First-principles data

Crystal	Space group	Case	Functional	Remark	Result
Cs1 Ge2 H6 Na1	Pm	-	DFT-PBEsol	-	compression modulus 8 GPa
NaInSe2	P-3m1	-3% biaxial strain in the (0001) plane, other dimensions held	DFT (r2SCAN)	-	average nearest-neighbor distance 2.791 Å; minimum first-shell coordination distance d_min of In 2.735 Å; longest In–neighbour distance in the first coordination sphere 2.735 Å
Hf2ZnN	P63/mmc	at 3 GPa	hybrid DFT (HSE06)	-	calculated band-gap energy 0.0 eV
Pb1 Si1 Sn2	C2	-	DFT-PBEsol	-	lowest optical-branch frequency at the BZ center (negative for an imaginary mode) 25.74 1/cm
Cu4 Hf1 Mg1	F-43m	-	PET-MAD-S 1.6 (machine-learned potential)	-	lowest optical-branch frequency at the BZ center (negative for an imaginary mode) 102.0 1/cm
Ga1 O3 V1	R-3	cell parameters taken from VAlO3	hybrid DFT (HSE06)	doubtful	calculated band-gap energy 2.3 eV
Mg1 N1 Zr3	Pmmm	at 8 gigapascals	OFR2	-	DOS within ~0.2 eV of EF 0.592 states/eV per atom
RbKTe	P4/nmm	-	r2SCAN+D3(BJ)	-	calculated band-gap energy 2.3 eV